DFT results

[DFT-HSE06] GaAlPSb (I212121): lowest optical phonon at the zone centre (negative if imaginary) = 87.27 cm⁻¹
[DFT-r2SCAN] Ge2N2O (Cmc21), -1% uniaxial strain along [010]: lowest optical phonon at the zone centre (negative if imaginary) = 143.6 cm⁻¹, mean electronic relative permittivity = 3.842, long-wavelength refractive index (mean over directions) = 1.960; vs experiment: Ge2N2O (phase not stated): refractive index 1.8 (film, GeO2 layer nitrided by long ammonia anneal)